Compound & Symmetry & Case & Functional & Remark & Result \\
\hline
HfZrO$_{4}$ & Pc, monoclinic & scandium atom occupying a hafnium lattice site paired with an oxygen monovacancy, polar orthorhombic phase, Hf and Zr in alternate (001) planes, charge 0, spin 1/2, on the O site with 2 Hf and 1 Zr at a mean 2.11 Å, about C1 symmetry, nucleus: O with 2 Hf at 2.09 to 2.34 Å and 2 Zr at 2.18 to 2.22 Å, 2.22 Å from the atom with the most spin & r2SCAN on HSE06 geometries & the sign means little, as η is near 1 & quadrupole coupling eQVzz/h of ¹⁷O -1.06 MHz \\
MgO & Fm-3m & N on O's site next to N on O's site, charge +1, spin 1/2, about D2h symmetry, nucleus: O with 6 Mg at 2.05 to 2.19 Å, 2.78 Å from the atom with the most spin, mean of 4 alike & r2SCAN on HSE06 geometries & this charge is never the stable one; the sign means little, as η is near 1 & quadrupole coupling eQVzz/h of ¹⁷O 1.22 MHz \\
alpha-Al$_{2}$O$_{3}$ & R$\bar{3}$c, rhombohedral & hafnium atom occupying an aluminum lattice site paired with a nitrogen atom occupying an oxygen lattice site, charge -1, spin 1/2, about C1 symmetry, nucleus: O with 3 Al at 1.79 to 1.99 Å and 1 Hf at 2.08 Å, 2.08 Å from the atom with the most spin & r2SCAN on HSE06 geometries & the sign means little, as η is near 1 & quadrupole coupling eQVzz/h of ¹⁷O -2.39 MHz \\
beta-Ga$_{2}$O$_{3}$ & - & beryllium atom occupying a gallium lattice site paired with a zirconium atom occupying a gallium lattice site, charge +1, spin 1/2, on the Ga site with 4 O at a mean 1.84 Å and the Ga site with 6 O at a mean 2.00 Å, about C1 symmetry, nucleus: O with 1 Be at 1.61 Å and 2 Ga at 1.83 to 1.95 Å, 2.67 Å from the atom with the most spin & r2SCAN on HSE06 geometries & - & quadrupole coupling eQVzz/h of ¹⁷O 5.08 MHz; net spin on the atom (in its Voronoi cell) 0.037 electrons \\
monoclinic HfO$_{2}$ & - & osmium atom occupying a hafnium lattice site, charge +2, spin 1, about C1 symmetry, nucleus: O with 1 Os at 2.02 Å and 3 Hf at 2.23 to 2.35 Å, 2.02 Å from the atom with the most spin & r2SCAN on HSE06 geometries & - & quadrupole coupling eQVzz/h of ¹⁷O -5.45 MHz; net spin on the atom (in its Voronoi cell) 0.095 electrons \\